Sc3Fe2Ge4 in P-1 by r2SCAN => states at the Fermi level per eV per atom of its element (Sc 3d) 0.56, states at the Fermi level per eV per atom of its element (Fe 3d) 0.59, states at the Fermi level per eV per atom of its element (Ge 4s) 0.011, states at the Fermi level per eV per atom of its element (Ge 4p) 0.13
C12H19NO2 in Cc by r2SCAN+rVV10 shifted to the HSE06 gap => refractive index at 589 nm (at 49° from c) 1.64, refractive index at 589 nm (along b) 1.66, refractive index at 589 nm (at 12° from a) 1.72
ZnGa2Te2Se2 in P1 by r2SCAN+rVV10 => field gradient Vzz (Zn) 0.58 ×10²¹ V/m², field gradient's asymmetry (Zn) 0.54, quadrupole coupling size (Zn) 1.70 MHz, highest NQR line (Zn) 0.485 MHz
BaMgZnV2O8 in Iba2 by r2SCAN with spin–orbit coupling => valence spin splitting 0.00 meV, conduction spin splitting 0.00 meV
Zr3FeCo8 in R3m by r2SCAN => log moment slope with log volume 1.03, hydrostatic bulk modulus 172 GPa
Ca2Au5Ga4 in Fmmm by r2SCAN => interband ε2 (0.5 eV) 103, interband ε2 (0.75 eV) 61, interband ε2 (1 eV) 51, interband ε2 (1.25 eV) 35, interband ε2 (1.5 eV) 22, interband ε2 (2 eV) 12
LaCoGeSi2 in I4mm by r2SCAN => bulk modulus 114 GPa
Ho2Ni2Sn in P4/mbm by r2SCAN => states at Fermi level with spin-orbit coupling 0.55 per eV per atom
Rb2WBr5Cl in Fmm2 by r2SCAN+U+rVV10 => electrons per atom (filled shells, Rb 4p) 6.0, band centre from the valence band top (filled shells, Rb 4p) -9.56 eV, electrons per atom (filled shells, W 5d) 4.3, band centre from the valence band top (filled shells, W 5d) -3.05 eV, electrons per atom (filled shells, Br 4p) 5.5, band centre from the valence band top (filled shells, Br 4p) -1.81 eV
V3CoNi2 in P4/mmm by r2SCAN => resistivity times mean free path along worst axis 15.1 ×10⁻¹⁶ Ω m²
Zr2MoCu in Fm-3m by r2SCAN => mean Bader basin volume (Zr) 15.2 Å³, mean Bader basin volume (Mo) 23.9 Å³, mean Bader basin volume (Cu) 17.5 Å³
BaMgO2 in Cmcm by r2SCAN => nearest neighbours (Mg–O) 1.95 Å, nearest neighbours (Ba–O) 2.77 Å
Na3Y2NpS6 in C2/m by r2SCAN shifted to the HSE06 gap => calculated onset above band gap 0.09 eV, onset of direct absorption at 10 per μm 2.68 eV, direct absorption at 589 nm 0.00 per μm, efficiency of an ideal solar cell 0.5 μm thick by direct absorption 17.2 %
Np2PuO6 in Immm by r2SCAN => electron mass (along b) 5.0 m_e, electron mass (along a) 9.9 m_e, electron mass (along c) 13 m_e
RbK3As2O5 in Cm by r2SCAN shifted to the HSE06 gap => refractive index at long wavelengths 1.71, electronic permittivity 2.92, refractive index at 589 nm 1.74, birefringence at long wavelengths 0.078, birefringence at 589 nm 0.094, Abbe number 27
Li2PuI6 in P-31m by r2SCAN+rVV10 => magnetic moment 0.00 μB per atom
SrZn2Bi2 in Fmmm by r2SCAN+rVV10 => interband ε2 (3 eV) 15, interband ε2 (5 eV) 5.4
TlCdAlF6 in Imma by r2SCAN => mean Bader charge (Tl) 0.92 e, mean Bader charge (Cd) 1.52 e, mean Bader charge (Al) 2.64 e, mean Bader charge (F) -0.85 e
Rb3LaCe2Se6 in C2/m by r2SCAN+rVV10 shifted to the HSE06 gap => refractive index at 589 nm (perpendicular to the ab plane) 2.03, refractive index at 589 nm (along b) 2.14, refractive index at 589 nm (along a) 2.14
Y3GaSi in Cmmm by r2SCAN => elastic constant (C44) 62.0 GPa, elastic constant (C55) 59.6 GPa, elastic constant (C66) 32.4 GPa
Tl2Zr(BO3)2 in R-3m by r2SCAN+rVV10 => hole mass (in the ab plane) 1.5 m_e, hole mass (along c) 9.4 m_e
C10H12N2OS2 in P-1 by r2SCAN+rVV10 shifted to the HSE06 gap => calculated onset above band gap 0.16 eV, onset of direct absorption at 10 per μm 3.27 eV, direct absorption at 589 nm 0.00 per μm, efficiency of an ideal solar cell 0.5 μm thick by direct absorption 2.4 %
NaTl2Al3F12 in R-3m by r2SCAN => energy above hull 0.0 meV/atom, cohesive energy 4.86 eV/atom, density 4.96 g/cm³, formation energy with spin-orbit coupling -3.365 eV/atom
SrPbSiS4 in P21/m by HSE06 => calculated least direct gap 3.46 eV, calculated band gap with spin-orbit coupling 2.93 eV, calculated least direct gap with spin-orbit coupling 3.09 eV